Simulation summary

At the WC level, SrMgRh2N2 (P4/mmm, tetragonal) shows a calculated band gap of 0.00 eV. At the v2-sregTM level, Ca4GeS5 (I4, tetragonal) shows a calculated band gap of 2.03 eV. At the PBEsol level, In3NPSb (P1, triclinic) shows a near-Fermi-level density of states (DOS, window half-width ≈ 0.4 eV) of 0.149 states/eV per atom. At the r2SCAN level, In5GaAs2P2Sb2 (C2, monoclinic) shows a highest zone-center phonon frequency of the computed cell of 313.3 1/cm and a mixing enthalpy with respect to C222 In5GaP4Sb2 and C222 In5GaAs4Sb2 of 0.339 meV/atom. At the r2SCAN level, ZnMg3SeS3 (Pmm2) shows a ρ of 2.862 g/cm3, an average nearest-neighbor distance ⟨d_NN⟩ of 2.411 Å, a cell parameter a of 4.010 Å, a cell parameter along the b axis of 7.986 Å, a lattice constant c of 5.678 Å and a mean bond length at the S site for 4-fold coordination of 2.436 Å. At the LDA level, Ga4P2AsSb (I-4, tetragonal) shows an average volume per atom of 22.0 A^3/atom. According to PBEsol, CaAuAg (Imma, orthorhombic) has an average volume per atom of 20.8 A^3/atom. According to PET-OMat-S (machine-learned potential), Ca2Mn4PbGe3 (Amm2) has a bulk modulus K of 49 GPa. At the optB88-vdW level, GaAl5Sb5As (Cm, monoclinic) shows an average volume per atom of 29.2 A^3/atom. According to PET-OMAD-S (machine-learned potential), Cu2ZnCl4 (P-42m, tetragonal) has a ΔE_f of -0.73 eV/atom. At the PBEsol level, RbKNaP (P63mc) shows a calculated band gap of 0.35 eV. At the MS0 level, InPd2Cu (Fm-3m, cubic) shows a ΔE_f of -0.40 eV/atom. According to HSE06, CsKAgSb (P2_1/m, monoclinic) ((001)-plane biaxial strain: -3.6%) has a calculated minimum direct band gap of 1.613 eV, an elastic strain energy of 5.295 meV/atom and a mean in-plane normal stress in the tension-positive convention of -0.600 GPa. According to r2SCAN, YNi2In (R-3m, rhombohedral) has a ρ of 7.423 g/cm3, an average nearest-neighbor distance ⟨d_NN⟩ of 2.615 Å, a cell parameter a of 4.391 Å, a lattice constant c of 12.90 Å and a mean In-site bond distance (CN = 6) of 2.591 Å. According to r2SCAN, PdSn (Cmcm) has a minimum optical phonon frequency ω_min at the Γ point (imaginary modes negative) of 66.72 1/cm. At the r2SCAN level, ZrCuSi (P-6m2, hexagonal) shows an average volume per atom of 15.9 A^3/atom.